amorphous InGaZnO4, O atom (bonded to 1 In, 1 Ga and 2 Zn; 3.44 Å from the defect) at an O vacancy (charge 0; the missing O was bonded to 3 In and 1 Ga; nearest metals In at 1.8 Å, In at 2.0 Å, In at 2.2 Å, Ga at 2.4 Å and Ga at 3.3 Å) by r2SCAN meta-GGA (remark: such values missed their lab check; a learned potential made the glass) -> quadrupole coupling C_Q of ¹⁷O -0.21 MHz, field-gradient asymmetry η 0.82